[r2SCAN meta-GGA] La2W2N5 (space group P4/mmm): mean Bader charge (La) = 1.90 e, mean Bader charge (W) = 2.07 e, mean Bader charge (N) = -1.59 e
[r2SCAN+rVV10] Al(SeH)Se (space group Pm): nearest neighbours (H–Se) = 1.52 Å, nearest neighbours (Al–Se) = 2.36 Å